Computed values

With PBE, we obtain for GaBP₂ (100) (space group #115) (8.8 Å thick film) an average nearest-neighbor distance ⟨dNN⟩ of 2.113 Å, a film thickness t from the outermost nuclear positions of 7.968 Å and a shortest interatomic distance of 1.897 Å.
With PBEsol, we obtain for the (110) surface of B19 TiAu (space group Pmma) (4.9 Å film) an average nearest-neighbor distance ⟨dNN⟩ of 2.613 Å, a film thickness t from the outermost nuclear positions of 3.261 Å and a shortest interatomic distance of 2.583 Å.
With PBE, we obtain for a freestanding sheet of In₄AlGa₃Se₄Te₄ an average nearest-neighbor distance ⟨dNN⟩ of 2.642 Å, a thickness between the outermost atoms of 5.236 Å, a cell length a of 8.170 Å, an average distance from Ga to its 4 nearest neighbors of 2.613 Å and an average distance from Al to its 4 nearest neighbors of 2.566 Å.
With PBE+D3(BJ), we obtain for a freestanding sheet of MnBi₂Te₄ (space group #166) (2-layer stack) (remark: not the ground state) an average nearest-neighbor distance ⟨dNN⟩ of 2.970 Å, a thickness between the outermost atoms of 24.31 Å and an average layer spacing d_avg of 13.49 Å.
With PBE, we obtain for In₆Al (100) (space group #12) (11.7 Å thick film) an average nearest-neighbor distance ⟨dNN⟩ of 3.132 Å, a film thickness t from the outermost nuclear positions of 9.753 Å and a shortest interatomic distance of 3.012 Å.
With PBEsol, we obtain for ilmenite-type NaNbO₃ (101̄1) (4.4 Å thick film) an average nearest-neighbor distance ⟨dNN⟩ of 1.928 Å, a film thickness t from the outermost nuclear positions of 3.863 Å and a shortest interatomic distance of 1.772 Å.
Calculations on rutile VO₂ (100) (space group #136) (11.3 Å thick film) with PBEsol yield an average nearest-neighbor distance ⟨dNN⟩ of 1.840 Å, a film thickness t from the outermost nuclear positions of 11.02 Å and a shortest interatomic distance of 1.739 Å.
Calculations on alpha-quartz SiO₂ (0001) (space group #154) (7.3 Å thick film) with PBE yield an average nearest-neighbor distance ⟨dNN⟩ of 1.601 Å, a film thickness t from the outermost nuclear positions of 6.688 Å and a shortest interatomic distance of 1.532 Å.